Computed values

P42/mnm MgF2(100) on Fm-3m CaTe(100) | r2SCAN+rVV10 with HSE06 band edges | valence band offset Ev(MgF₂) − Ev(CaTe) -6.52 eV | conduction band offset Ec(MgF₂) − Ec(CaTe) 1.09 eV